Q: What does PBEsol give for W$_{3}$Ta$_{2}$HfC$_{6}$ (space group Pm, #6)?
A: The V/N is 10.8 A^3/atom.